According to r2SCAN, A15 Ti3Ir (+3.6% biaxial strain in the (001) plane) has a density of states within about 0.2 eV of the Fermi level of 1.037 states/eV per atom, an energy relative to the unstrained cell of 7.434 meV/atom and a mean in-plane stress, positive in tension of 3.280 GPa.
According to AM05, Ag2Si (R-3m, No. 166) (on the lattice of Li2Si) has a density of states within about 0.2 eV of the Fermi level of 0.242 states/eV per atom.
According to TM, NiAs-type scandium monotelluride (-1.5% uniaxial strain along [11-20]) has a density of states within about 0.2 eV of the Fermi level of 0.798 states/eV per atom, a mean Fermi velocity of 3.234 10⁵ m/s and a uniaxial stress, positive in tension of -0.951 GPa.
According to LDA, Sc4TiO4 (I4/m) (on the lattice of Sc4TiN4) has a density of states within about 0.2 eV of the Fermi level of 0.656 states/eV per atom.
According to AM05, V6AlGa (Pm-3) (on the lattice of V6AlSn) has a density of states within about 0.2 eV of the Fermi level of 1.860 states/eV per atom, a spin polarisation near the Fermi level of -4.67 % and a largest spin moment on one atom of 0.236 μB.
At the HSE06 level, MoZn2Al (P4/mmm, No. 123) (+3% shear strain between [100] and [001]) shows a density of states within about 0.2 eV of the Fermi level of 0.411 states/eV per atom, a mean Fermi velocity of 4.913 10⁵ m/s, an energy relative to the unstrained cell of 4.219 meV/atom and a shear stress of 3.197 GPa.
At the PBEsol level, Pb3Ge2Si (Imm2) shows a density of states within about 0.2 eV of the Fermi level of 0.145 states/eV per atom, a shear modulus (Hill average) of 20.74 GPa, a Young's modulus (Hill average) of 53.64 GPa, a Poisson's ratio (Hill average) of 0.293, a longitudinal speed of sound in a polycrystal of 3.143 km/s and a transverse speed of sound in a polycrystal of 1.700 km/s.
At the PBEsol+SOC level, SnPbGe3Si3 (Pm) (+2% biaxial strain in the (001) plane, other dimensions held) shows a density of states within about 0.2 eV of the Fermi level of 0.073 states/eV per atom.
At the HSE06 level, Sc2CuSi2 (P4/mbm, No. 127) (on the lattice of Sc2AgSi2) shows a density of states within about 0.2 eV of the Fermi level of 0.398 states/eV per atom.
According to HSE06, Ta8Ir (I4/mmm) has a density of states within about 0.2 eV of the Fermi level of 0.746 states/eV per atom.
According to r2SCAN+rVV10, Ir2Cu2Pt (C2/m, No. 12) has a density of states within about 0.2 eV of the Fermi level of 0.686 states/eV per atom.
According to r2SCAN, W2B3 (Imm2, No. 44) has a density of states within about 0.2 eV of the Fermi level of 0.252 states/eV per atom, a Drude plasma energy (mean over directions) of 5.644 eV and a resistivity times mean free path, ρλ (mean over directions) of 10.86 10⁻¹⁶ Ω m².
According to PBEsol, yttrium disilicide (P6/mmm, No. 191) has a density of states within about 0.2 eV of the Fermi level of 0.579 states/eV per atom and a mean Fermi velocity of 6.967 10⁵ m/s.
According to HSE12s, ordered Hf1.5Zr0.5Sn (P-4m2, No. 115) (-1.5% biaxial strain in the (001) plane) has a density of states within about 0.2 eV of the Fermi level of 0.570 states/eV per atom, an energy relative to the unstrained cell of 3.898 meV/atom and a mean in-plane stress, positive in tension of -2.175 GPa.
According to HSE06, NbSiSb (P4/nmm, No. 129) has a density of states within about 0.2 eV of the Fermi level of 0.139 states/eV per atom, a shear modulus (Hill average) of 116.8 GPa, a Young's modulus (Hill average) of 278.8 GPa, an elastic constant C11 of 285.0 GPa, an elastic constant C12 of 83.33 GPa and an elastic constant C13 of 82.56 GPa.
According to PBEsol, Ta2ZrMoC4 (Pmmm, No. 47) has a density of states within about 0.2 eV of the Fermi level of 0.349 states/eV per atom, a shear modulus (Hill average) of 209.3 GPa, a Young's modulus (Hill average) of 514.8 GPa, a Poisson's ratio (Hill average) of 0.230, a longitudinal speed of sound in a polycrystal of 7.315 km/s and a transverse speed of sound in a polycrystal of 4.332 km/s.